Computed values

Crystal	Case	Method	Remark	d_int (distance between the layers' facing atomic planes) [Å]
AbA–BcB stacking of bilayer WSSe with its Se-W-S sheets in Se-to-Se contact	biaxial strain of +2%, stacking sequence read from the bottom up, capital letters denote anions	rev-vdW-DF2	not checked against measurements; sensitive to the choice of valence shells	3.205